Simulation summary

triclinic C$_{12}$H$_4$F$_4$Br$_2$O$_2$ [P$\bar{1}$, triclinic] was studied in rVV10, where its hole mass (harmonic mean over directions) equals 2.616 m_e, its shear modulus (Hill average) equals 4.32 GPa, its Young's modulus (Hill average) equals 11.65 GPa and its Poisson's ratio (Hill average) equals 0.349.
Within PBEsol, trigonal SiC [P3m1, trigonal] (applied [11$\bar{2}$0]–[0001] shear of +2.25%) is found to have a hole mass (harmonic mean over directions) of 0.603 m_e, a median energy of the optical transitions of 7.176 eV, an energy relative to the unstrained cell of 2.588 meV/atom and a shear stress of 3.560 GPa. In experiments on unstrained SiC (6H, P63mc), the hole mass is 1 m_e.
Within PBEsol+D3, orthorhombic CF$_4$ [Cmc2$_1$, orthorhombic] (remark: doubtful) is found to have a hole mass (harmonic mean over directions) of 7.001 m_e.
Within AK13, rhombohedral BN (applied [1$\bar{1}$00]–[11$\bar{2}$0] shear of +1.5%) (remark: doubtful) is found to have a hole mass (harmonic mean over directions) of 1.102 m_e.
Within LAK, cubic LiNbPtZn [F$\bar{4}$3m, cubic] is found to have a hole mass (harmonic mean over directions) of 0.265 m_e.
Within rVV10, triclinic C$_9$H$_5$N [P$\bar{1}$, triclinic] (remark: doubtful) is found to have a hole mass (harmonic mean over directions) of 2.939 m_e.
trigonal NaInSnF$_6$ [P312, trigonal] was studied in r2SCAN, where its hole mass (harmonic mean over directions) equals 1.521 m_e.
rhombohedral MgLa$_2$ZrO$_6$ [R$\bar{3}$, rhombohedral] (ε$_{biax}$ = +1.5% in the (0001) plane, all other strains zero) was studied in r2SCAN, where its hole mass (harmonic mean over directions) equals 1.156 m_e, its median energy of the optical transitions equals 8.645 eV, its energy relative to the unstrained cell equals 6.820 meV/atom and its mean in-plane stress, positive in tension equals 5.711 GPa.
monoclinic Sr$_2$TeSeV$_4$O$_{16}$ [C2/m, monoclinic] (at 3 GPa) was studied in PBEsol (remark: doubtful), where its hole mass (harmonic mean over directions) equals 2.214 m_e.
monoclinic C$_6$H$_8$N$_2$O$_3$ [C2/c, monoclinic] (at 6 GPa) was studied in LDA, where its hole mass (harmonic mean over directions) equals 8.820 m_e.
SrMg2Te3 [P-3m1] was studied in PBEsol, where its hole mass (harmonic mean over directions) equals 0.280 m_e, its shear modulus (Hill average) equals 26.11 GPa, its Young's modulus (Hill average) equals 65.54 GPa, its elastic constant C11 equals 75.84 GPa and its elastic constant C12 equals 27.06 GPa.
Within SCAN+rVV10, monoclinic Li$_2$SnGeS$_4$ [Cm, monoclinic] (biaxially strained by -1.5% in the (100) plane) (remark: doubtful) is found to have a hole mass (harmonic mean over directions) of 0.619 m_e.
cubic Ba$_2$BiTaO$_6$ was studied in r2SCAN, where its hole mass (harmonic mean over directions) equals 0.357 m_e.
monoclinic C$_4$H$_{10}$Cl$_2$N$_{10}$Zn [C2/c, monoclinic] (biaxially strained by +2.4% in the (001) plane) was studied in HSE06+D3 (remark: doubtful), where its hole mass (harmonic mean over directions) equals 8.195 m_e.
cinnabar-type HgO (ε$_{biax}$ = +1.5% in the (10$\bar{1}$0) plane, all other strains zero) was studied in HSE06+D3 (remark: doubtful), where its hole mass (harmonic mean over directions) equals 1.747 m_e.
cubic Xe [Fm$\bar{3}$m, cubic] (at 4 GPa) was studied in mTASK, where its hole mass (harmonic mean over directions) equals 0.966 m_e.
orthorhombic KBa$_2$BiO$_5$ [Immm, orthorhombic] (biaxially strained by -1% in the (010) plane) was studied in PBEsol (remark: doubtful), where its hole mass (harmonic mean over directions) equals 1.744 m_e.
orthorhombic AlGaS$_3$ [Pmm2, orthorhombic] (lattice parameters set to AlGaSe$_3$ values) was studied in PBEsol, where its hole mass (harmonic mean over directions) equals 1.236 m_e.
Within PBEsol+D3(BJ), monoclinic C$_{18}$H$_{10}$Br$_2$N$_2$ [P2$_1$/c, monoclinic] is found to have a hole mass (harmonic mean over directions) of 2.901 m_e.
trigonal Zn$_3$STe$_2$ [P3m1, trigonal] (+1% [1$\bar{1}$00] uniaxial strain) was studied in GLLB-SC, where its hole mass (harmonic mean over directions) equals 0.295 m_e.
Within r²SCAN+D3(BJ), AlAsSiS [P3m1] (+0.5% biaxial strain in the (0001) plane) is found to have a hole mass (harmonic mean over directions) of 0.489 m_e, a median energy of the optical transitions of 5.139 eV, an energy relative to the unstrained cell of 0.537 meV/atom and a mean in-plane stress, positive in tension of 0.790 GPa.
Within r2SCAN, monoclinic ScNbO$_4$ [C2/c, monoclinic] (remark: doubtful) is found to have a hole mass (harmonic mean over directions) of 2.447 m_e.
Within r2SCAN, orthorhombic La$_4$PdO$_8$ [Cmmm, orthorhombic] is found to have a hole mass (harmonic mean over directions) of 3.388 m_e.
Within r²SCAN+D3(BJ), rhombohedral InGaSTe [R3m, rhombohedral] is found to have a hole mass (harmonic mean over directions) of 0.306 m_e.
Within PBEsol, ZrTiGe2O8 [I-4] (+2.4% biaxial strain in the (001) plane, other dimensions held) is found to have a hole mass (harmonic mean over directions) of 0.975 m_e, an energy relative to the unstrained cell of 20.19 meV/atom and a mean in-plane stress, positive in tension of 12.91 GPa.
Within MS1, tetragonal SiH$_8$ [I$\bar{4}$m2, tetragonal] (at 0.5 GPa) (remark: doubtful) is found to have a hole mass (harmonic mean over directions) of 3.156 m_e.
ilmenite-type NiTiO$_3$ (at 12 GPa) was studied in r2SCAN, where its hole mass (harmonic mean over directions) equals 1.537 m_e and its largest spin moment on one atom equals 1.620 μB. Experimentally, NiTiO3 (R-3) at ambient pressure has an ordered moment of 2.3 μB (for Ni, neutron diffraction).
C18H4Cl4As4S4 [P-1] (+3% uniaxial strain along [001]) was studied in HLE16 (remark: doubtful), where its hole mass (harmonic mean over directions) equals 2.790 m_e.
trigonal UBi$_2$O$_6$ [P$\bar{3}$m1, trigonal] (biaxially strained by +3% in the (0001) plane) was studied in r²SCAN+D4, where its hole mass (harmonic mean over directions) equals 1.727 m_e, its energy relative to the unstrained cell equals 18.54 meV/atom and its mean in-plane stress, positive in tension equals 6.912 GPa.
monoclinic PtTe$_2$O$_8$ [C2/m, monoclinic] was studied in r²SCAN+rVV10, where its hole mass (harmonic mean over directions) equals 3.486 m_e.
monoclinic Ba$_2$LaTaO$_6$ [P2$_1$/c, monoclinic] was studied in PBEsol, where its hole mass (harmonic mean over directions) equals 1.492 m_e.
tetragonal CH$_4$N$_2$Se [P4/nmm, tetragonal] was studied in rev-vdW-DF2, where its hole mass (harmonic mean over directions) equals 1.600 m_e.